Q: What does AM05 give for tetragonal hafnium zirconate [P-4m2, #115] (+1.2% biaxial strain in the (001) plane)?
A: The calculated Eg (direct) is 4.074 eV.

Q: What does r²SCAN+D3(BJ) give for tetragonal CH4N2Se [P-42_1m, #113] (+1% biaxial strain in the (001) plane) (remark: doubtful)?
A: The directional harmonic mean hole mass ⟨1/mh*⟩⁻¹ is 2.246 m₀.

Task: estimate the DFT (PBEsol) result for trigonal SrMg2Sb2O8 [P-3, #147] (on the lattice of SrMg2P2O8).
Answer: calculated bandgap 2.61 eV

Q: What does hybrid DFT (HSE06) give for triclinic Ni6Ag2Sn4BiSb [P1, #1] (remark: doubtful: it includes the strain energy of another functional's geometry)?
A: The formation energy from the elements is -0.13 eV per atom.

Q: What does DFT (PBEsol) give for hexagonal BaSn3O4 [P-62c, #190] (remark: without LO-TO splitting)?
A: The highest Γ-point phonon frequency is 608 cm^-1.

Task: estimate the DFT (r2SCAN) result for ZnGa2SnO6 [R3] (+2% uniaxial strain along [11-20]).
Answer: average volume per atom 10.6 Å3/atom

Q: What does DFT (r2SCAN) give for Mg5Y3 [I4/mmm]?
A: The formation energy from the elements is -0.11 eV per atom.

Q: What does DFT (r2SCAN) give for monoclinic CuOF [C2/m, #12]?
A: The density of states within about 0.2 eV of the Fermi energy is 0.247 states/eV per atom, the spin polarisation near the Fermi level is -99.25 % and the largest atomic spin magnetic moment is 0.419 Bohr magnetons.

Q: What does HSE06+D3(BJ) give for monoclinic Mo3SSe5 [Cm, #8] (+0.75% biaxial strain in the (001) plane)?
A: The calculated bandgap is 1.43 eV.

Q: What does SevenNet-l3i5 (machine-learned potential) give for orthorhombic IrCo6Ni5 [Cmmm, #65]?
A: The formation energy from the elements is 0.00 eV per atom.

Q: What does DFT (r2SCAN) give for SiO2 [I41/amd] (+1% uniaxial strain along [100], other dimensions held)?
A: The mean NN distance is 1.614 angstrom, the shortest bond length from O to its first coordination sphere is 1.608 angstrom and the first-shell O bond distance (max.) is 1.625 angstrom.

Q: What does RPA@PBEsol give for tetragonal AgCu [P4/mmm, #123] (remark: doubtful: it includes the strain energy of another functional's geometry)?
A: The formation energy from the elements is 0.08 eV per atom.